Within PBEsol, a (110)-oriented surface of Au4V [I4/m] (4.5 Å thin film) is found to have a ⟨dNN⟩ of 2.701 Å, a geometric slab thickness excluding atomic radii of 3.329 Å and a min. internuclear distance of 2.691 Å. C2NbSi [P6_3mc] was studied in PBE, where its lowest optical-branch frequency at the BZ center (negative for an imaginary mode) equals 71.74 1/cm. TiPdSi2 [P21/m] was studied in r2SCAN, where its min. internuclear distance equals 2.325 Å. Within LDA, substitutional C on the B site (CB) in As3B2Ga [Imm2] (10% C doping) is found to have a calculated largest Eg near the Fermi energy of 0.416 eV and a calculated occupied-unoccupied gap of 0.000 eV. A (110)-oriented surface of chalcopyrite P2SnZn [I-42d] (7.9 Å thin film) was studied in HSE06@PBE, where its calculated band-gap energy equals 1.32 eV. Experimentally, P2SnZn (chalcopyrite, I-42d) has a band gap of 1.45 eV (300 K, direct, undoped). A (11-20)-oriented surface of AlAsIn2P2 [P3m1] (4.2 Å thin film) was studied in LDA, where its VBM depth below vacuum equals 5.59 eV. Within HSE06@PBE, substitutional P on the N site (PN) in wurtzite GaN [P6_3mc] (sublattice concentration 1/18) is found to have a calculated largest Eg near the Fermi energy of 2.670 eV and a calculated occupied-unoccupied gap of 2.670 eV. When undoped GaN (wurtzite, P63mc) is measured, the band gap is 3.39 eV (298 K). A two-dimensional structure of 1T-CrTe2 (number of layers: 5) was studied in vdW-DF-C09, where its E_vac − EF equals 5.16 eV. Within r2SCAN, Nb5P6Ta [Imm2] is found to have a calculated band-gap energy of 0.00 eV. A two-dimensional structure of PtS2Se2Sn [Pm] (1-layer-thick film) was studied in r2SCAN+rVV10 (remark: doubtful), where its conduction band minimum below the vacuum level equals 4.65 eV. The neutral H interstitial (H_i) in NiRu3Y2 [R-3m] (vs. pure elements, 24 atoms/cell) was studied in PBEsol, where its defect formation enthalpy ΔHf equals 0.03 eV. B2 AlIr [Pm-3m] was studied in PET-MAD-S 1.6 (machine-learned potential), where its cell volume per atom equals 13.5 Å³ per atom. A two-dimensional structure of Bi2SSb2SeTe4 was studied in PBEsol (remark: doubtful), where its VBM depth below vacuum equals 5.78 eV. Within PBEsol, the neutral Cu interstitial (Cu_i) in Ba2HfO4 [I4/mmm] (35-site supercell) is found to have a largest displacement magnitude among host-lattice atoms of 0.551 Å. Within PBE+D3(BJ), substitutional Br on the S site (BrS) in Ga4SSe2Te [P3m1] (sublattice concentration 1/4) is found to have a substitution energy of 0.84 eV. A (010)-oriented surface of MnMo [Cmmm] (16.9 Å thin film) was studied in WC (remark: doubtful), where its density of electronic states g(E) within roughly 0.2 eV on either side of the Fermi level equals 1.076 states/eV per atom, its spin polarization P close to the Fermi level equals 27.03 % and its maximum atom-resolved spin moment equals 2.331 μ_B. Within MS2, a neutral missing Ta atom (VTa) (site 2 of 3) in C3HfTa2 [P-3m1] (vs. pure elements, 48 atoms/cell) (remark: doubtful: it includes the strain energy of another functional's geometry) is found to have a defect formation enthalpy ΔHf of 4.62 eV. Within PBE, a (100)-oriented surface of As2Ga3P [Imm2] (5.9 Å thin film) is found to have a VBM depth below vacuum of 5.05 eV. A (110)-oriented surface of FeNi [P4/nmm] (3.5 Å thin film) was studied in PBE, where its density of electronic states g(E) within roughly 0.2 eV on either side of the Fermi level equals 1.241 states/eV per atom, its spin polarization P close to the Fermi level equals -73.01 % and its maximum atom-resolved spin moment equals 2.858 μ_B. Within rev-vdW-DF2, a two-dimensional structure of MoReS4 [Cm] (number of layers: 2) is found to have an E_vac − EF of 4.64 eV. Within MACE-MPA-0 (machine-learned potential), NbSi4Ti [F222] is found to have a formation enthalpy of -0.56 eV/atom. PdPt3S4 [Fmmm] was studied in HSE06, where its calculated largest Eg near the Fermi energy equals 1.303 eV and its calculated occupied-unoccupied gap equals 1.303 eV. Within PBEsol, substitutional Sn on the In site (SnIn) in InLiO6Ti2 [R3] (sublattice concentration 1/4) is found to have an a-axis length of 5.110 Å, a lattice constant c of 14.30 Å, a mean distance between the dopant and its 6 nearest neighbours of 2.150 Å and a relative change in volume per atom of 0.198 %. Within HSE06@PBE, a (100)-oriented surface of Al2SSe [Pmn2_1] (5.6 Å thin film) is found to have a calculated smallest direct gap of 1.772 eV. AlGaIn2O6 [Cm] was studied in HSE06@PBE, where its calculated band-gap energy equals 3.05 eV. A film, in (001) orientation, of CNb (approximately 11 Å thick) was studied in WC, where its density of electronic states g(E) within roughly 0.2 eV on either side of the Fermi level equals 0.370 states/eV per atom. Cu2IN [C2] was studied in PBEsol, where its a-axis length equals 5.058 Å, its lattice constant b equals 5.064 Å, its lattice constant c equals 6.523 Å, its ρ equals 5.763 g/cm3, its ⟨dNN⟩ equals 2.028 Å and its conventional unit cell angle β equals 112.4 degrees. A sheet of WMoO6 [Pm] (2 layers) was studied in rev-vdW-DF2 (remark: doubtful), where its conduction band minimum below the vacuum level equals 7.22 eV. The (100) surface of Sr2MgWO6 [I4/m] (8.2 Å film) was studied in CHGNet 0.3.0 (machine-learned potential), where its γ_surf equals 1.15 J m⁻². Within PBE+D3(BJ), GaInSTe [P-6m2] is found to have an a-axis length of 3.955 Å, a lattice constant c of 16.53 Å, a ρ of 5.104 g/cm3, a ⟨dNN⟩ of 2.616 Å and an average distance from Te to its 3 nearest neighbors of 2.790 Å. CoNiSi4 [R-3m] was studied in rev-vdW-DF2, where its density of electronic states g(E) within roughly 0.2 eV on either side of the Fermi level equals 0.182 states/eV per atom. The (11-20) surface of AlBN2 [P3m1] (7.1 Å film) was studied in PBE, where its conduction band minimum below the vacuum level equals 2.53 eV.